First-principles data

r2SCAN on r2SCAN+rVV10 geometries predicts that a free-standing ZrO2 slab (parent phase: polar orthorhombic Pca21, orientation: (001), cation layers: 6) (c-polar, 1×2 cell, 2 OH⁻ on the +P face and 2 H⁺ on the −P face, 1 Hf-for-Zr per 53 Å² cell, dopants placed mid-slab) (remark: not checked against measurements) has a solution energy (taking up monoclinic HfO2 and giving off monoclinic ZrO2) of 0.003 eV per Hf.